Calculated properties

(001) facet of CuCl₂, reaction Cu* + dmpe(g) → Cu(dmpe)* (dmpe = 1,2-bis(dimethylphosphino)ethane) at a top Cu atom (originally bonded to 4 Cl), 1.67 nm² cell
functional: HSE06-D3(BJ)//r2SCAN+rVV10
remark: not checked against measurements; a lower magnetic state may exist; a state may be metastable; its electronic state is in doubt
ligand uptake energy (negative = exothermic): -1.60 eV

fluorine-terminated rutile SnO₂(110) at 9.3 F nm⁻², reaction Sn(acnac)2* + F* + Hacnac(g) → Sn(acnac)3* + HF(g) (acnac = 4-iminopent-2-en-2-olate) at a top Sn atom (originally bonded to 5 O and 1 F), 1.29 nm² cell
functional: HSE06-D3(BJ)//r2SCAN+rVV10
remark: not checked against measurements; a state may be metastable; crowded by its periodic images; sensitive to the slab's thickness
ligand uptake energy (negative = exothermic): 0.61 eV